crystal, space group, method, remark, result
W2SeS3, Pm, HSE06+SOC, -, undoped carriers of each sign (900 K) 1.4e+16 per cm³
Li2AuIn, F-43m, HSE06+SOC, -, undoped carriers of each sign (300 K) 1.1e+22 per cm³; undoped carriers of each sign (600 K) 1.1e+22 per cm³; undoped carriers of each sign (900 K) 1.1e+22 per cm³
ScAl₃C₃, P6₃/mmc, r²SCAN+SOC, "The undoped crystal's own electrons and holes change the coefficient by 10 μV/K or more up to 10¹⁹ per cm³ at 600 K and up to 10²⁰ at 900 K, and the second set's often at heavier doping and lower temperature too. Those values, of which some even have their sign reversed, hang on the gap, and on giving electrons and holes the same relaxation time. r2SCAN usually makes a gap too narrow. HSE06 gives these bands a gap of 0.74 eV", undoped carriers of each sign (300 K) 6.5e+16 per cm³; undoped carriers of each sign (600 K) 3.1e+18 per cm³; undoped carriers of each sign (900 K) 1.5e+19 per cm³
Cu₂CdGeTe₂S₂, C2, r²SCAN+SOC, "The undoped crystal's own electrons and holes change the coefficient by 10 μV/K or more up to 10¹⁸ per cm³ at 600 K and up to 10¹⁹ at 900 K, and the second set's often at heavier doping and lower temperature too. Those values, of which some even have their sign reversed, hang on the gap, and on giving electrons and holes the same relaxation time. r2SCAN usually makes a gap too narrow. HSE06 gives these bands a gap of 0.97 eV", undoped carriers of each sign (300 K) 2.7e+15 per cm³; undoped carriers of each sign (600 K) 3.8e+17 per cm³; undoped carriers of each sign (900 K) 3.6e+18 per cm³
ordered CuGaTe₀.₅Se₁.₅, C2, HSE06+SOC, -, undoped carriers of each sign (900 K) 1e+16 per cm³
MoSeS (molybdenum sulfide selenide), P3̄m1, HSE06+SOC, -, undoped carriers of each sign (600 K) 6.8e+14 per cm³; undoped carriers of each sign (900 K) 7.8e+16 per cm³
Nb₃TeCl₇, P3̄m1, r²SCAN+SOC, "The undoped crystal's own electrons and holes change the coefficient by 10 μV/K or more up to 10¹⁸ per cm³ at 600 K and up to 10²⁰ at 900 K, and the second set's often at heavier doping and lower temperature too. Those values, of which some even have their sign reversed, hang on the gap, and on giving electrons and holes the same relaxation time. r2SCAN usually makes a gap too narrow. HSE06 gives these bands a gap of 1.57 eV; The holes are so heavy that they may hop rather than move in bands, which the calculation assumes", undoped carriers of each sign (600 K) 3e+17 per cm³; undoped carriers of each sign (900 K) 8.5e+18 per cm³
NbP₂ (niobium diphosphide), C2/m, r²SCAN+SOC, "The undoped crystal's own electrons and holes change the coefficient by 10 μV/K or more up to 10²⁰ per cm³ at 300 K, up to 10²¹ at 600 K and up to 10²¹ at 900 K, and the second set's often at heavier doping and lower temperature too. Those values, of which some even have their sign reversed, hang on the overlap, and on giving electrons and holes the same relaxation time. r2SCAN can close a real gap. HSE06 gives these bands no gap", undoped carriers of each sign (300 K) 7.5e+19 per cm³; undoped carriers of each sign (600 K) 1.2e+20 per cm³; undoped carriers of each sign (900 K) 1.9e+20 per cm³